Computed values

We ran hybrid DFT (HSE06) on the Ni_Zr defect in baddeleyite (ZrO2) (charge 0, spin 1, about C1 symmetry, nucleus: O with 1 Ni at 2.10 Å and 3 Zr at 2.10 to 2.22 Å, 2.1 Å from the atom with the most spin) (remark: a lower, rearranged state exists) and found that its smallest-magnitude principal value of the ¹⁷O hyperfine tensor is -20.4 MHz, its ¹⁷O HFC principal value Aii (second largest in magnitude) is -20.5 MHz, its largest-magnitude principal value of the ¹⁷O hyperfine tensor is -38.4 MHz and its core spin-polarisation contribution to A_iso(¹⁷O) is 4.38 MHz. When an ordered monolayer of the phosphonic acid C2H7O3P (R-PO(OH)2 → RPO3H* + ½ H2, R = ethyl) on clean Pt(111) (grafting density 5 molecules/nm², 1 per simulation cell) is calculated with rev-vdW-DF2 (remark: not checked against measurements), the work function of the unfunctionalized surface is 5.99 eV. We ran LAK on r2SCAN geometries on Si3Ge (P-4m2) with Tl on 6.25% of the Ge sites (7.5×10²⁰ cm⁻³) (ordered alloy, periodic array of neutral dopants, at the undoped r2SCAN lattice, no spin-orbit coupling) (remark: not checked against measurements) and found that its Bloch character of the unfolded band at the Fermi energy is 67 %, its relative Tl weight in the band's Fermi-surface states is 11 % and its host band weight on the substitution site before doping (at the Fermi surface) is 2.1 %. We ran r2SCAN ΔSCF on an In atom (neighbours O at 2.14, 2.19, 2.23, 2.27 and 2.50 Å; H at 1.79 Å; nearest metal In at 3.30 Å; 1.79 Å from the defect) at interstitial H (charge -1; as H on metal; nearest metals In at 1.8 Å, In at 2.2 Å, In at 2.8 Å, In at 3.0 Å and In at 3.3 Å) in amorphous In-Zn oxide (In:Zn = 5:1) (remark: not checked against measurements; a learned potential made the glass; the structure isn't a minimum in HSE06; usually not the lowest form at this charge; without the cell's charged background, about 0.2 eV higher per unit of positive charge) and found that its In 3d core-level shift (CLS) from the mean In binding energy in the pristine film is -0.09 eV.